DFT results

Formula; Space group; System; Method; Result
AuCuAl4; I422; (100) surface, 9.2 Å film; PBEsol; density of states within about 0.2 eV of the Fermi energy 0.355 states/eV per atom
(110) MoSi2-type Au₂Al surface; -; 9.4 Å film; PBE; density of states within about 0.2 eV of the Fermi energy 0.249 states/eV per atom
AuSbS₂; #99; -; RPBE+D3; "density of states within about 0.2 eV of the Fermi energy 0.230 states/eV per atom; average electron speed at the Fermi level 10.44 10⁵ m/s"
AgCuIn4; I422; (100) surface, 6.8 Å film; r2SCAN; density of states within about 0.2 eV of the Fermi energy 0.423 states/eV per atom
MnCoSeTe; #156; -; PBE; "density of states within about 0.2 eV of the Fermi energy 0.901 states/eV per atom; average electron speed at the Fermi level 2.863 10⁵ m/s; electron spin polarization in an energy window around EF -38.12 %; maximum spin magnetic moment on a single atom 3.763 Bohr magnetons"
IrNi₂Au; #47; -; LDA; "density of states within about 0.2 eV of the Fermi energy 1.628 states/eV per atom; average electron speed at the Fermi level 1.883 10⁵ m/s; maximum spin magnetic moment on a single atom 0.000 Bohr magnetons"
(112̄0) TaWN₂ surface; #187; 7.3 Å film; PBE; density of states within about 0.2 eV of the Fermi energy 0.451 states/eV per atom
(010) orthorhombic NiGe surface; #62; 3.5 Å film; PBEsol; density of states within about 0.2 eV of the Fermi energy 0.674 states/eV per atom
AgCu; C2/m; (001) surface, 17.2 Å film; PBEsol; density of states within about 0.2 eV of the Fermi energy 0.302 states/eV per atom
TiTaSi4; P2/c; (010) surface, 8.6 Å film; PBE; density of states within about 0.2 eV of the Fermi energy 0.666 states/eV per atom
(101) L10 PdZn surface; #123; 4.4 Å film; r2SCAN; density of states within about 0.2 eV of the Fermi energy 0.301 states/eV per atom
(010) IrMoO₅ surface; #38; 7.9 Å film; r2SCAN; density of states within about 0.2 eV of the Fermi energy 0.315 states/eV per atom
(110) NbZrCN surface; #123; 4.5 Å film; PBE; density of states within about 0.2 eV of the Fermi energy 0.430 states/eV per atom
Ir₂ZnSi₂; #164; -; PBE; density of states within about 0.2 eV of the Fermi energy 0.313 states/eV per atom
(112̄0) MoP surface; #187; 9.7 Å film; PBE; density of states within about 0.2 eV of the Fermi energy 0.909 states/eV per atom
(100) Al₂Cu surface; #12; 6.7 Å film; LDA (VWN); density of states within about 0.2 eV of the Fermi energy 0.498 states/eV per atom